## TiO2 (titanium(IV) oxide) (space group P63/mmc)
BEEF-vdW results
remark: doubtful
harmonic average of the effective mass of holes over crystal directions: 1.498 m₀
experiment: TiO2 (anatase, I41/amd): hole mass 0.8 m_e

## RaCuB2O5 (space group C2), neutral B-site vacancy (VB), 27-atom cell
hybrid DFT (HSE06) results
remark: doubtful
theoretical maximum gap around the Fermi energy: 1.956 eV

## Cd2HgTe3 (space group Cc), Al substituting for Hg, 1 in 6
hybrid DFT (HSE06) results
theoretical maximum gap around the Fermi energy: 0.969 eV
theoretical HOMO-LUMO gap: 0.000 eV

## ordered Sn0.5Si2.5C (space group P-42m)
DFT (r2SCAN) results
mean atomic volume: 15 Å³ per atom

## In2AlSb3 (space group P1), Sb-site Se (SeSb) (next to 3 Al, 1 In and 2 Sb), 1 in 18
MVS results
DOS within ~0.4 eV of E_F: 0.324 states/eV per atom

## Pb4SnS4Se (space group Cm), neutral F at an interstitial site (F_i), 30-atom cell
hybrid DFT (HSE06) results
theoretical maximum gap around the Fermi energy: 0.710 eV
theoretical HOMO-LUMO gap: 0.000 eV

## TiNiSi-type TiPtGe (001), 7.5 Å film
DFT-PBEsol results
DOS within ~0.2 eV of E_F: 0.956 states/eV per atom

## ordered Sn0.125Ge0.125Si0.75 (space group P3m1), neutral Si-site vacancy (VSi) (site 5 of 6), 32-atom cell, from the pure elements
DFT (r2SCAN) results
ΔE_f: 2.3 eV